{"compound": "tetragonal GeNb2Ta", "space_group": "I-4", "method": "DFT (r2SCAN)", "reflectance at 450 nm [%]": 52, "reflectance at 550 nm [%]": 54, "reflectance at 633 nm [%]": 56, "reflectance at 650 nm [%]": 57}
{"compound": "cubic La6Mg23Ru", "space_group": "Fm-3m", "method": "DFT (r2SCAN)", "electron occupation of the 5d subshell per lanthanum atom": 2.7, "lanthanum 5d band centre (filled states only, Fermi level at zero) [eV]": -1.42, "electron occupation of the 4f subshell per lanthanum atom": 0.1, "lanthanum 4f band centre (filled states only, Fermi level at zero) [eV]": -1.28, "electron occupation of the 4d subshell per ruthenium atom": 7.4, "ruthenium 4d band centre (filled states only, Fermi level at zero) [eV]": -2.22}
{"compound": "orthorhombic Ba3In9Pd2", "space_group": "Immm", "method": "DFT (r2SCAN)", "C_abs/V of a small sphere in water (400–700 nm) [μm²/μm³]": 17, "C_abs/V of a small sphere in water (700–1350 nm) [μm²/μm³]": 4.8}
{"compound": "orthorhombic Ca4Ge3Pt", "space_group": "Pmm2", "method": "DFT (r2SCAN)", "volume per atom [Å³ per atom]": 24.6}